Calculated properties

Within SevenNet-l3i5+D3(BJ) (machine-learned potential), AuAgF6 [P-3] (remark: doubtful: it relaxed to a cell whose proportions differ from the given one's by over 8%) is found to have a mean atomic volume of 15.2 Å^3/atom.

Within hybrid DFT (HSE06), Cu5Zn4In [P4/mmm] is found to have a DOS within ~0.2 eV of E_F of 0.194 states/eV per atom.